Calculated properties

Formula	Case	Functional	Remark	(-1/-2) charge transition level above the VBM of 4H-SiC [eV]
V_C near the interface of SiO₂ on the 4H polytype of SiC, (112̄0) face	4H-SiC side of interface 1, depth 2.3 Å, site with 4 Si neighbors	TASK	one site in one model; involves a charge that breaks a bond of the interface's own; the same calculation in HSE06 missed its lab check	2.89